Simulation summary

Task: estimate the BLYP result for Cd$_5$HgS$_2$Se$_4$ (P1) (remark: doubtful: it includes the strain energy of another functional's geometry).
Answer: enthalpy of mixing ΔH$_{mix}$ from the Cc end members Cd$_3$SSe$_2$ and Hg$_3$SSe$_2$ 2.866 meV/atom